{"compound": "gas-phase reaction MoCl5 + Si(NH2)4 → Mo(NH2)Cl4 + SiCl(NH2)3", "system": "second reactant: a molecular model of an amino group; surface modeled: silicon nitride", "method": "transition-state theory with Eckart tunneling on PBE0-D3(BJ)//ωB97X-D3(BJ)", "remark": "not checked against measurements; a lower saddle may exist; overstated, as the saddle lies below the reactants", "common logarithm of the high-pressure limiting rate coefficient in cm³ molecule⁻¹ s⁻¹ at 100 °C": -15.8, "common logarithm of the high-pressure limiting rate coefficient in cm³ molecule⁻¹ s⁻¹ at 200 °C": -15.9, "common logarithm of the high-pressure limiting rate coefficient in cm³ molecule⁻¹ s⁻¹ at 300 °C": -15.9, "common logarithm of the high-pressure limiting rate coefficient in cm³ molecule⁻¹ s⁻¹ at 400 °C": -15.9}